At the GGA-PBEsol level, MgSnF6 [Fm-3m] shows a heat of formation of -2.9 eV per atom.
At the r²SCAN level, Cs2Sn2PSb [P3m1] shows a frequency of the lowest Γ-point optical mode (negative values denote imaginary frequencies) of 34.22 1/cm.
According to HSE, ReIr5 [Cmmm] (under biaxial strain of +1.5% in the (001) plane) (remark: without LO-TO splitting) has an ω_max(Γ) of 209 1/cm.
According to GGA-PBEsol, MgSi2O5 [Cmcm] has a theoretical band gap Eg of 4.3 eV.
At the r²SCAN level, Y3GaN [Pm-3m] (-0.8% uniaxial strain along [001]) shows a calculated density of 5.506 g/cc, an average nearest-neighbor distance ⟨dNN⟩ of 2.556 Å, a d_min(Ga–first shell) of 3.338 Å, a longest Ga–neighbour distance in the first coordination sphere of 3.354 Å and a mean transverse strain ε_trans of 0.136 %.
According to r²SCAN, Nb2Co5Rh [I4/mmm] has a heat of formation of -0.1 eV per atom.
At the r²SCAN level, NbZrCu2 [P4mm] shows a density of electronic states g(E) within roughly 0.2 eV on either side of the Fermi level of 0.419 states/eV per atom and an average Fermi velocity of 4.700 10⁵ m/s.
At the HSE level, CaCu4P2 [R-3m] shows a frequency of the lowest Γ-point optical mode (negative values denote imaginary frequencies) of 84.97 1/cm.
At the r²SCAN level, TaTiMo2P4 [Pmm2] shows an average volume per atom of 15 Å^3/atom.
At the GGA-PBEsol level, KLaAg2I6 [R3] shows a conduction-band effective mass of 0.47 m₀.
According to LDA, Hg3ZnS3Te [Pm] (remark: doubtful: it includes the strain energy of another functional's geometry) has a heat of formation of -0.3 eV per atom.
At the r²SCAN level, α-Ti [P63/mmc] (+2.4% biaxial strain in the (10-10) plane, other dimensions held) shows a density of electronic states g(E) within roughly 0.2 eV on either side of the Fermi level of 1.008 states/eV per atom, an average Fermi velocity of 2.932 10⁵ m/s and a mean in-plane stress σ∥ (positive = tensile) of 5.885 GPa.
At the r2SCAN+rVV10 level, BeAg2GeSe4 [I-4] shows a theoretical direct gap Eg,dir of 1.136 eV.
At the r²SCAN level, In3Al3NP5 [P3m1] (+0.5% uniaxial strain along [1-100]) (remark: without LO-TO splitting) shows an ω_max(Γ) of 523 1/cm.
According to M06-SX, LaPtI [P-3m1] (under biaxial strain of +1.5% in the (0001) plane) has a theoretical band gap Eg of 1.3 eV.
At the GGA-PBEsol level, HfTaGaC [P-3m1] (ε_biax = +1% in the (11-20) plane, all other strains zero) shows a density of electronic states g(E) within roughly 0.2 eV on either side of the Fermi level of 0.280 states/eV per atom, a strain energy of 3.831 meV per atom and a mean in-plane stress σ∥ (positive = tensile) of 4.059 GPa.
According to HSE, NaZnAs [P-6m2] has an average volume per atom of 23 Å^3/atom.
At the HSE level, In3Ga5P2As6 [R3m] shows a theoretical direct gap Eg,dir of 0.652 eV.
At the LDA level, Sr2ZnCd3Al2Si2 [C2] shows a density of electronic states g(E) within roughly 0.2 eV on either side of the Fermi level of 0.260 states/eV per atom.
At the HSEsol+SOC level, SnSi3Ge2N8 [Pm] shows a theoretical band gap Eg of 4.2 eV.
According to GGA-PBEsol, TaW3 [Immm] (under biaxial strain of +2% in the (001) plane) has a density of electronic states g(E) within roughly 0.2 eV on either side of the Fermi level of 0.379 states/eV per atom, an average Fermi velocity of 7.607 10⁵ m/s, a strain energy of 18.38 meV per atom and a mean in-plane stress σ∥ (positive = tensile) of 8.890 GPa.
According to HISS, Ta2Cu [P21/m] (remark: without LO-TO splitting) has an ω_max(Γ) of 214 1/cm.
According to MACE-MPA-0 (machine-learned potential), ScAlTa2O8 [Cmmm] has a compression modulus of 190 GPa.
At the r2SCAN+rVV10 level, CdBr2 [P3m1] shows a frequency of the lowest Γ-point optical mode (negative values denote imaginary frequencies) of 16.36 1/cm.
At the PET-OMat-S (machine-learned potential) level, OsGaTl [I4mm] shows a heat of formation of 0.5 eV per atom.
At the LDA level, SrPtWO6 [P312] (remark: without LO-TO splitting) shows an ω_max(Γ) of 760 1/cm.
At the TM level, Ag2CdVTe4 [I-42m] shows a density of electronic states g(E) within roughly 0.2 eV on either side of the Fermi level of 0.379 states/eV per atom, an electron spin polarization in an energy window around EF of 90.81 % and a largest on-site spin moment of 1.298 Bohr magnetons.
According to r²SCAN, MnP-type NiSi [Pnma] (+1.5% uniaxial strain along [010]) has a longest Ni–neighbour distance in the first coordination sphere of 2.698 Å and a mean transverse strain ε_trans of -0.613 %.
According to r2SCAN+D4, CaThI2Br4 [C2] has a mixing enthalpy with respect to C2/m CaThI6 and C2/m CaThBr6 of -1.738 meV per atom.
At the PET-MAD-S 1.6 (machine-learned potential) level, BaCdIn3 [I-4m2] (-1% [100] uniaxial strain) (remark: without LO-TO splitting) shows an ω_max(Γ) of 159 1/cm.
According to GGA-PBEsol, GeTe2 [Pbcn] has a heat of formation of 0.0 eV per atom.
At the GW (G0W0 from r2SCAN) level, Mg2AsN3 [Cmc21] shows a theoretical direct gap Eg,dir of 4.709 eV.